DFT results

Ca2GaBi4 (space group I4/mmm), neutral Ga-on-Bi antisite, 28-atom cell, from the pure elements / MS0 (remark: doubtful: it includes the strain energy of another functional's geometry) / formation energy 0.71 eV